Compound & Symmetry & Case & Method & Remark & Result & experimental value \\
\hline
rhombohedral Bi2 Cs2 Ge1 Te5 & R3m & - & r²SCAN+rVV10 & without LO-TO splitting & highest zone-center phonon 155 cm⁻¹ & - \\
monoclinic F1 O2 Rb1 Te1 & Cm & - & HSE06 & - & calculated band gap 3.73 eV & - \\
orthorhombic C2 I1 La2 & Pnma & - & r2SCAN & - & formation energy -0.91 eV per atom & - \\
MgS2 & Ibam & - & r²SCAN+D3 & - & magnetic moment 0.00 μB per atom & - \\
hexagonal thallium bismuth disulfide (TlBiS$_2$) & P6$_3$/mmc & - & r²SCAN+rVV10 & - & density-of-states mass of the electrons 0.43 mₑ; electron mass in the lightest direction 0.19 mₑ; electron mass in the heaviest direction 0.23 mₑ; electrons' distance to the next band at their edge 1.16 eV; density-of-states mass of the holes 0.24 mₑ; hole mass in the lightest direction 0.24 mₑ & - \\
cubic perovskite sodium metaantimonate & - & - & r2SCAN & - & calculated band gap 0.43 eV & NaSbO3 (ilmenite, R-3): band gap = 3.6 eV \\
tetragonal Ba1 Cd1 Sb2 & P4/nmm & - & r²SCAN+rVV10 & - & volume 31.8 Å³ per atom & - \\
orthorhombic tin(II) sulfide (SnS) & Cmc2$_1$ & - & r²SCAN+rVV10 with independent particles and HSE06's gap, where absorption reaches 1 per μm & - & photon energy at which absorption reaches 1 per μm 0.49 eV & - \\
CaSn3 & Pm-3m & wavelength: 633, thickness: 10 & PBE & - & chroma C* 5; share of sunlight that a flat surface absorbs 17 %; share of daylight that a film 10 nm thick passes 23 %; width of the hyperbolic range of photon energy 0.00 eV & - \\
rhombohedral Al2 O6 W1 & R3 & - & r²SCAN+rVV10 & - & calculated band gap 3.29 eV & - \\
CsZn4Sb3 & R-3m & - & r2SCAN & - & formation energy -0.21 eV per atom & - \\
trigonal Br3 Cl3 Li4 Na2 & P3m1 & - & r2SCAN & - & electronic permittivity 2.53; lowest optical vibration at Γ 25 cm⁻¹; highest vibration at Γ, with the longitudinal shift 469 cm⁻¹; mean frequency of the polar vibrations 144 cm⁻¹ & - \\